Computed values

r2SCAN+rVV10 predicts that a neutral Bi atom on Si's site in bare Si(001)-(2×1) surface, biaxial strain −1.5% (lateral cell area of 2.29 nm²) (remark: the reference's carrier lies at the surface, so it depends on that one's depth) has an average Bi–host bond length for Bi in the sixth atomic layer of 2.61 Å and a mean Bi–host bond length at a layer-9 site of 2.60 Å.
r2SCAN+rVV10 predicts that a neutral Bi atom on Ge's site in H-covered Ge(111) (1.25 nm² cell) has an average Bi-host bond distance d_avg (surface atomic layer) of 2.85 Å, a d_mean of the Bi–host bonds, Bi in the 2nd atomic layer of 2.72 Å, a mean Bi–host bond length d_avg at a site in the third atomic layer of 2.72 Å, a mean Bi-host bond length in the third subsurface layer of 2.70 Å, a mean length of the Bi atom's bonds to the host (in the eighth atomic layer) of 2.70 Å and a mean Bi–host bond distance, layer 1, with the site's H absent of 2.71 Å.